| Formula | System | Functional | Remark | ΔG°(25 °C) [kJ mol⁻¹] |
|---|---|---|---|---|
| aqueous conversion of [Fe(NH3)2(OH)(H2O)2]⁺ (trigonal bipyramidal, quintet) to [Fe(NH3)2(OH)(H2O)]⁺ (tetrahedral, quintet) | equation balanced using liquid H2O | ωB97M-V/SMD//B3LYP-D4 with no outer waters | not checked against measurements | 6.2 |
| aqueous conversion of [Cu(C2H4NO2)(H2O)4]⁺ (octahedral, doublet, ligand bound by 1 amine N and 1 carboxyl O) to [Cu(C2H4NO2)(H2O)3]⁺ (square pyramidal, doublet, ligand bound by 1 amine N and 1 carboxyl O) | balanced by liquid water; ligand, in any protonation state: glycinate | LC-ωPBE-D3(BJ)/SMD//B3LYP-D4 with no outer waters | not checked against measurements | -6.6 |
| aqueous conversion of [AsCl3(H2O)] (seesaw, singlet) to [AsCl3(H2O)2] (square pyramidal, singlet) | equation balanced using liquid H2O | ωB97M-V/SMD//B3LYP-D4 with 12 explicit outer waters and a learned potential's vibrations | not checked against measurements; unsure by about 10 kJ/mol | 6.0 |
| aqueous conversion of [Ca(H2PO4)(H2O)7]⁺ (dodecahedral, singlet, ligand bound by 1 phosphoryl O, protonated at phosphoryl O ×2) to [Ca(H2PO4)(H2O)5]⁺ (octahedral, singlet, ligand bound by 1 phosphoryl O, protonated at phosphoryl O ×2) | balanced by liquid water; ligand, in any protonation state: phosphate | r2SCAN-D4/SMD//B3LYP-D4 with no outer waters | not checked against measurements | 5.5 |
| the aqueous conversion of [Cu(H3SiO4)(OH)(H2O)3] (square pyramidal, doublet, ligand bound by 1 O, protonated at O ×3) to [Cu(H3SiO4)(OH)(H2O)2] (square planar, doublet, ligand bound by 1 O, protonated at O ×3) | balanced by liquid water; ligand, in any protonation state: silicate | ωB97M-V/SMD//B3LYP-D4 with no outer waters | not checked against measurements | 1.7 |
| aqueous conversion of [TaO(H3SiO4)(OH)3(H2O)]⁻ (distorted octahedral, singlet, ligand bound by 1 O, protonated at O ×3) to [TaO(H3SiO4)(OH)3]⁻ (square pyramidal, singlet, ligand bound by 1 O, protonated at O ×3) | balanced by liquid water; ligand, in any protonation state: silicate | PBE0-D3(BJ)/SMD//B3LYP-D4 with no outer waters | not checked against measurements | -0.9 |
| aqueous conversion of [Sn(C2H4NO2)(H2O)2]⁺ (seesaw, singlet, ligand bound by 1 amine N and 1 carboxyl O) to [Sn(C2H4NO2)(H2O)3]⁺ (square pyramidal, singlet, ligand bound by 1 amine N and 1 carboxyl O) | balanced by liquid water; ligand, in any protonation state: glycinate | ωB97M-V/SMD//B3LYP-D4 with 12 explicit outer waters and a learned potential's vibrations | not checked against measurements; unsure by about 10 kJ/mol | 2.0 |
| aqueous conversion of [Si(C2H3O2)(OH)4]⁻ (trigonal bipyramidal, singlet, ligand bound by 1 carboxyl O) to [SiO(C2H3O2)(OH)2]⁻ (tetrahedral, singlet, ligand bound by 1 carboxyl O) | balanced by liquid water; ligand, in any protonation state: acetate | ωB97M-V/SMD//B3LYP-D4 with no outer waters | not checked against measurements | 12.7 |
| the aqueous conversion of [Sr(NH3)(H2O)8]²⁺ (tricapped trigonal prismatic, singlet) to [Sr(NH3)(H2O)6]²⁺ (capped trigonal prismatic, singlet) | balanced by liquid water | ωB97M-V/SMD//B3LYP-D4 with no outer waters | not checked against measurements | -4.2 |
| the aqueous conversion of [Zn(C2H3O2)(H2O)5]⁺ (octahedral, singlet, ligand bound by 1 carboxyl O) to [Zn(C2H3O2)(H2O)4]⁺ (octahedral, singlet, ligand bound by 2 carboxyl O) | balanced by liquid water; ligand, in any protonation state: acetate | ωB97M-V/SMD//B3LYP-D4 with no outer waters | not checked against measurements | 1.4 |
| reaction [ReO3Cl(H2O)2] (distorted octahedral, S = 0) → [ReO3Cl(H2O)] (trigonal bipyramidal, S = 0) in water | equation balanced using liquid H2O | ωB97M-V/SMD//B3LYP-D4 with no outer waters | not checked against measurements | 2.0 |
| aqueous conversion of [GaF3(OH)(H2O)2]⁻ (octahedral, singlet) to [GaF3(OH)]⁻ (tetrahedral, singlet) | equation balanced using liquid H2O | r2SCAN-D4/SMD//B3LYP-D4 with no outer waters | not checked against measurements | -29.2 |
| aqueous conversion of C5H2F6O2 (singlet, closed by a hydrogen bond from an acidic OH to another of its oxygens, protonated at carbonyl O) to C5H2F6O2 (singlet, protonated at C) | ligand, in any protonation state: hexafluoroacetylacetonate | ωB97M-V/SMD//B3LYP-D4 with 12 explicit outer waters and a learned potential's vibrations | not checked against measurements; unsure by about 10 kJ/mol | 5.0 |
| aqueous conversion of [SiO2F2]²⁻ (tetrahedral, singlet) to [SiOF2(OH)2]²⁻ (trigonal bipyramidal, singlet) | equation balanced using liquid H2O | LC-ωPBE-D3(BJ)/SMD//B3LYP-D4 with no outer waters | not checked against measurements | 13.1 |
| aqueous conversion of [In(C2H4NO2)2(H2O)2]⁺ (octahedral, singlet, ligand bound by 2 amine N and 2 carboxyl O) to [In(C2H4NO2)2(H2O)3]⁺ (capped octahedral, singlet, ligand bound by 2 amine N and 2 carboxyl O) | balanced by liquid water; ligand, in any protonation state: glycinate | r2SCAN-D4/SMD//B3LYP-D4 with no outer waters | not checked against measurements | 16.2 |
| aqueous conversion of [Ni(C6H4O2)2(H2O)2]²⁻ (octahedral, triplet, ligand bound by 4 phenolic O) to [Ni(C6H4O2)2]²⁻ (tetrahedral, triplet, ligand bound by 4 phenolic O) | balanced by liquid water; ligand, in any protonation state: catecholate | LC-ωPBE-D3(BJ)/SMD//B3LYP-D4 with no outer waters | not checked against measurements | -13.0 |
| aqueous conversion of [Co(C3H2O4)(OH)(H2O)3]⁻ (octahedral, quartet, ligand bound by 2 carboxyl O) to [Co(C3H2O4)(OH)(H2O)2]⁻ (trigonal bipyramidal, quartet, ligand bound by 2 carboxyl O) | balanced by liquid water; ligand, in any protonation state: malonate | ωB97M-V/SMD//B3LYP-D4 with no outer waters | not checked against measurements | -11.1 |
| aqueous conversion of [InCl2(OH)(H2O)3] (octahedral, singlet) to [InCl2(OH)(H2O)] (tetrahedral, singlet) | equation balanced using liquid H2O | ωB97M-V/SMD//B3LYP-D4 with no outer waters | not checked against measurements | 6.5 |
| aqueous conversion of [Zn(C6H5O7)(OH)(H2O)]²⁻ (distorted trigonal bipyramidal, singlet, ligand bound by 1 alcohol OH and 2 carboxyl O, protonated at coordinated alcohol O) to [Zn(C6H5O7)(OH)]²⁻ (tetrahedral, singlet, ligand bound by 1 alcohol OH and 2 carboxyl O, protonated at coordinated alcohol O) | balanced by liquid water; ligand, in any protonation state: citrate | LC-ωPBE-D3(BJ)/SMD//B3LYP-D4 with no outer waters | not checked against measurements | -7.7 |
| aqueous conversion of [TiO(C2H3O2)(OH)2(H2O)2]⁻ (distorted octahedral, singlet, ligand bound by 1 carboxyl O) to [TiO(C2H3O2)(OH)2]⁻ (tetrahedral, singlet, ligand bound by 1 carboxyl O) | balanced by liquid water; ligand, in any protonation state: acetate | r2SCAN-D4/SMD//B3LYP-D4 with no outer waters | not checked against measurements | -3.9 |
| aqueous conversion of [LaF6(H2O)]³⁻ (capped trigonal prismatic, singlet) to [LaF6]³⁻ (octahedral, singlet) | equation balanced using liquid H2O | ωB97M-V/SMD//B3LYP-D4 with 12 explicit outer waters and a learned potential's vibrations | not checked against measurements; unsure by about 10 kJ/mol | 3.0 |
| aqueous conversion of [Ru(SO4)(OH)(H2O)4] (octahedral, doublet, ligand bound by 1 sulfuryl O) to [Ru(SO4)(OH)(H2O)3] (octahedral, doublet, ligand bound by 2 sulfuryl O) | balanced by liquid water; ligand, in any protonation state: sulfate | r2SCAN-D4/SMD//B3LYP-D4 with no outer waters | not checked against measurements | 15.1 |
| aqueous conversion of [Cu(C7H3NO4)(H2O)2] (square pyramidal, doublet, ligand bound by 2 carboxyl O and 1 ring N) to [Cu(C7H3NO4)(H2O)3] (octahedral, doublet, ligand bound by 2 carboxyl O and 1 ring N) | balanced by liquid water; ligand, in any protonation state: dipicolinate | ωB97M-V/SMD//B3LYP-D4 with 12 explicit outer waters and a learned potential's vibrations | not checked against measurements; unsure by about 10 kJ/mol | 1.0 |
| aqueous conversion of [HfF2(H2O)6]²⁺ (dodecahedral, singlet) to [HfF2(H2O)5]²⁺ (capped trigonal prismatic, singlet) | equation balanced using liquid H2O | ωB97M-V/SMD//B3LYP-D4 with no outer waters | not checked against measurements | 6.1 |